compound	system	theory	remark	result
4H-SiC	Si-on-C antisite next to Mg substituting for Si, on the quasi-cubic site of C and the quasi-cubic site of Si, net spin 1 μB at charge -1 and 0 μB at charge -2	DD-r2SCAN	the pair isn't bound at some charges; such values missed their lab check	vertical emission energy for radiative electron capture at charge state -1 0.61 eV; vertical electron photoionization energy of the defect in charge state -2 1.29 eV; vertical emission energy for radiative capture of a hole by the defect in charge state -2 2.22 eV; Franck-Condon photoionization energy for hole release from charge -1 2.89 eV
Pca21 HfO$_2$ with S replacing 6.25% of the anions	stress: 0, cell: Hf$_{32}$O$_{60}$S$_4$, polarization reversal path: lowest found without constraints, formula units switched: 32	HSE06 on r2SCAN+rVV10 geometries	not checked against measurements	switching barrier E$_b$ 30.8 meV per formula unit
the Mo adatom on Si-terminated C11b MoSi2(101)	ideal cut, lowest-energy termination	r2SCAN + transition-state theory with r2SCAN vibrations	this method missed its lab check on pure metals' adatoms; this ideal face wouldn't be stable in equilibrium; may not be converged with the cell's size	log10 of the surface diffusion coefficient for mass transport times layer thickness, δD_s in cm³/s, at 100 °C along [010] for the stoichiometric crystal -50.7; log10 of the surface diffusion coefficient for mass transport times layer thickness, δD_s in cm³/s, at 300 °C along [010] for the stoichiometric crystal -36.1; log10 of the surface diffusion coefficient for mass transport times layer thickness, δD_s in cm³/s, at 400 °C along [010] for the stoichiometric crystal -32.1
hafnon (HfSiO$_4$)	Ni substituting for Si	HSE06	less sure for a partly filled d or f shell; the host's gap may be too narrow; this method missed its lab check	(0/+) defect level above the top of the valence band 0.49 eV; (0/+) defect level below the bottom of the conduction band 6.75 eV; (-/0) defect level above the top of the valence band 1.28 eV; (-/0) defect level below the bottom of the conduction band 5.97 eV; (2-/-) defect level above the top of the valence band 3.59 eV; (2-/-) defect level below the bottom of the conduction band 3.66 eV
amorphous InGaZnO4 (cooled at 270 K/ps)	O atom (bonded to 2 Ga and 1 Zn; 2.90 Å from the defect) at an O vacancy with one H 2.1 Å away (charge -1; as H on metal; the missing O was bonded to 1 Ga and 3 Zn; the metals nearest to the vacant site are Ga at 1.7 Å, Zn at 1.8 Å, Zn at 2.0 Å, Zn at 2.6 Å and Zn at 2.7 Å)	r2SCAN	not checked against measurements; a learned potential made the glass; it may ionize in a larger cell; metals trap two of the electrons, and in HSE06 such forms are almost never as stable as charge +1; includes a lasting rearrangement of the glass; without the cell's charged background, about 0.2 eV higher per unit of positive charge; with the core hole its sign may differ	initial-state O 1s core-level binding energy shift relative to the O average in the defect-free film -0.01 eV; initial-state O 1s core-level binding energy shift relative to the same atom in the defect-free structure 0.06 eV
gas-phase protonolysis TS for RuF5 + HBr → RuBrF4 + HF	quartet PES	ωB97X-D3(BJ)	-	magnitude of the imaginary wavenumber 785 cm⁻¹; net Hirshfeld charge on the first reactant moiety -0.16 e; N$_α$ − N$_β$ on the first reactant fragment 2.99
a-InZnO (In:Zn = 5:1)	In atom (bonded to 5 O at 2.06 to 2.23 Å), pristine, quenched model 3	r2SCAN	such values missed their lab check, which had only other elements; a learned potential made the glass	nuclear quadrupole interaction constant C_Q(¹¹⁵In) 289 MHz; η (EFG) 0.55
hydroxylated hexagonal La$_2$O$_3$(0001) with a surface OH concentration of 10.0 × 10¹⁴ cm⁻²	reaction OH* + aniline → NHPh* + H2O (surface group's replacement), A = 1.20 nm² per surface cell	ωB97M-V//r2SCAN+rVV10	not checked against measurements; a more strongly bound state lies off this path	adsorption energy before reaction, E(adsorbed) − E(separated) -0.94 eV
one Se atom on free-standing graphene with a single C vacancy whose 3 rim atoms are replaced by N	-	RPBE-D3(0) on r2SCAN+rVV10 geometries	r2SCAN+rVV10 missed the one such barrier measured; bonds of the sheet break open; the atom probably desorbs more easily than it passes; partly strain, at r2SCAN+rVV10's lattice constant	penetration barrier through the sheet from the landing site 3.48 eV
reaction IrCl(CO)3* → IrCl(CO)2* + CO* on Si-terminated IrSi(011) (axes b < a < c) precovered with 7.6 Si per nm²	in-plane cell area 1.57 nm²	optB88-vdW//rev-vdW-DF2	the same calculation in rev-vdW-DF2 missed its lab check on clean surfaces' barriers; an adsorbed state may be short-lived; it may split as it lands; only an estimate, as no saddle converged	forward activation barrier from the adsorbed reactant 0.58 eV
α-quartz SiO$_2$(0001) slab with 9.7 F per nm² and 1.4 adsorbed HF per nm²	surface area of 1.44 nm² per cell	rev-vdW-DF2//r2SCAN+rVV10	a rebuilt layer, which a real surface needn't reach	surface-modification-induced change in vacuum level relative to the electrostatic potential at the slab center -0.18 eV
adatom of Al on free-standing puckered monolayer GeSe	-	dielectric-dependent range-separated hybrid r2SCAN	the same atoms are lower as another defect; such values missed their lab check	(0/+) defect level above the top of the valence band 1.30 eV; (0/+) defect level below the bottom of the conduction band 1.35 eV; ε(+1/0) − E$_{vac}$ -4.21 eV; (-/0) defect level above the top of the valence band 1.62 eV; (-/0) defect level below the bottom of the conduction band 1.03 eV; ε(0/-1) − E$_{vac}$ -3.89 eV
the reaction Nb(CH3)* → Nb* + CH3* on Si-terminated NbSi2(10-12) precovered with 9.8 Si per nm²	1.53 nm² cell	optB88-vdW//rev-vdW-DF2	this method puts whole depositions too far uphill; the surface itself rearranges	energy of reaction with all species adsorbed separately -0.76 eV
reaction of Hf(OH)I$_3$ with H$_2$O to form Hf(OH)$_2$I$_2$ and HI in the gas phase	-	transition-state theory with Eckart tunneling on PW6B95-D3(BJ)//ωB97X-D3(BJ)	the same calculation in ωB97M-V missed its lab check on rates	log₁₀ of the rate coefficient in cm³ molecule⁻¹ s⁻¹ at 100 °C in the high-pressure limit -16.8; log₁₀ of the rate coefficient in cm³ molecule⁻¹ s⁻¹ at 200 °C in the high-pressure limit -16.0; log₁₀ of the rate coefficient in cm³ molecule⁻¹ s⁻¹ at 300 °C in the high-pressure limit -15.4; log₁₀ of the rate coefficient in cm³ molecule⁻¹ s⁻¹ at 400 °C in the high-pressure limit -14.9
reaction of Mo(CH$_3$O)Cl$_4$ with CH$_3$OH to form Mo(CH$_3$O)$_2$Cl$_3$ and HCl in the gas phase	-	ωB97M-V//ωB97X-D3(BJ)	this method missed its lab check on activation energies	H(TS) − H(separated reactants) at 298 K on the doublet (S = 1/2) surface -15.8 kJ/mol
Gd-doped antipolar orthorhombic Pbca HfO$_2$ with 12.5% Gd on the cation sites and 3.12% charge-compensating O vacancies on the O sites	epitaxially strained to the (001) plane of the polar phase at +2% biaxial strain, in its own lowest-energy orientation, single Hf$_{28}$Gd$_4$O$_{62}$ SQS	r2SCAN+rVV10	-	average Bader charge of Gd 2.21 e; average Bader charge of Hf 2.72 e; average Bader charge of O -1.37 e